CH2N on (010)-oriented ScSi with a mixed Sc/Si terminating layer (crystal axes chosen so that c < a < b) by rev-vdW-DF2 → shortest adsorbate-to-substrate C–Sc bond distance 2.53 Å, shortest adsorbate-to-substrate H–Sc bond distance 2.21 Å, shortest adsorbate-to-substrate N–Sc bond distance 2.17 Å, largest C-H bond length inside the adsorbate 1.15 Å, intramolecular C–N bond length of the adsorbed species 1.26 Å